[r²SCAN+D3(BJ)] C6H4BCl3N2Te (C2/m, No. 12): ρ = 2.325 g/cm³, mean nearest-neighbor separation = 1.357 angstrom, lattice constant a = 15.88 angstrom, unit-cell parameter b = 7.196 angstrom, c-axis length = 10.30 angstrom, conventional-cell β = 122.2 degrees
[r²SCAN] ilmenite-type ZnSnO3 (R-3): ρ = 6.726 g/cm³, mean nearest-neighbor separation = 2.035 angstrom, lattice constant a = 5.310 angstrom, c-axis length = 14.08 angstrom, average Zn-site bond length (6 nearest neighbors) = 2.163 angstrom [expt.: a = 5.284, c = 14.091 Å (ilmenite, powder X-ray diffraction)]
[GGA-PBEsol] HgZn2S2Te (Cm, No. 8): ρ = 6.076 g/cm³, mean nearest-neighbor separation = 2.406 angstrom, lattice constant a = 13.39 angstrom, unit-cell parameter b = 4.071 angstrom, c-axis length = 5.782 angstrom, conventional-cell β = 114.9 degrees
[r²SCAN] AlMo3Nb3Hf (R3, No. 146): ρ = 9.358 g/cm³, mean nearest-neighbor separation = 2.638 angstrom, lattice constant a = 7.291 angstrom, c-axis length = 8.926 angstrom, average Hf-site bond length (12 nearest neighbors) = 2.885 angstrom
[r²SCAN] In3Rh4Sc (Pmmm, No. 47): ρ = 10.09 g/cm³, mean nearest-neighbor separation = 2.770 angstrom, lattice constant a = 3.358 angstrom, unit-cell parameter b = 4.423 angstrom, c-axis length = 8.876 angstrom, average In-site bond length (14 nearest neighbors) = 2.966 angstrom
[r²SCAN] Hf3Si (Cmcm, No. 63): ρ = 12.25 g/cm³, mean nearest-neighbor separation = 2.908 angstrom, lattice constant a = 5.834 angstrom, unit-cell parameter b = 10.87 angstrom, c-axis length = 4.821 angstrom, average Si-site bond length (12 nearest neighbors) = 2.992 angstrom
[HSE06+D3] SnHf4S9Se (P3m1, No. 156): ρ = 5.737 g/cm³, mean nearest-neighbor separation = 2.546 angstrom, lattice constant a = 3.635 angstrom, c-axis length = 30.37 angstrom, average Sn-site bond length (6 nearest neighbors) = 2.553 angstrom
[r²SCAN] Au3TeSe3Br (R3m, No. 160): ρ = 7.582 g/cm³, mean nearest-neighbor separation = 2.519 angstrom, lattice constant a = 8.161 angstrom, c-axis length = 11.79 angstrom, average Au-site bond length (4 nearest neighbors) = 2.750 angstrom
[r²SCAN] ZrHf3C2S2 (P-3m1, No. 164): ρ = 9.920 g/cm³, mean nearest-neighbor separation = 2.380 angstrom, lattice constant a = 3.386 angstrom, c-axis length = 24.10 angstrom
[r²SCAN] Al4CuCoTa2 (R-3m, No. 166): ρ = 8.450 g/cm³, mean nearest-neighbor separation = 2.508 angstrom, lattice constant a = 4.418 angstrom, c-axis length = 20.66 angstrom, average Ta-site bond length (14 nearest neighbors) = 2.864 angstrom
[r²SCAN] HfTi5 (Amm2, No. 38): ρ = 6.364 g/cm³, mean nearest-neighbor separation = 2.904 angstrom, lattice constant a = 4.701 angstrom, unit-cell parameter b = 2.992 angstrom, c-axis length = 15.50 angstrom, average Hf-site bond length (12 nearest neighbors) = 2.977 angstrom
[r²SCAN] bcc Co: ρ = 8.903 g/cm³, mean nearest-neighbor separation = 2.426 angstrom, lattice constant a = 2.801 angstrom, minimum Co–neighbor distance d_min = 2.426 angstrom [expt.: a = 2.827 Å (bcc); Co (α, hcp, P63/mmc): density = 8.7 g/cm³]